At the r²SCAN level, CaSb2HfO6 in R3 (remark: doubtful) shows an elastic constant C13 of 37.29 GPa, an elastic constant C33 of 70.65 GPa, an elastic constant C44 of 18.31 GPa, a Poisson's ratio (Hill average) of 0.333, a longitudinal speed of sound in a polycrystal of 4.253 km/s and a transverse speed of sound in a polycrystal of 2.127 km/s.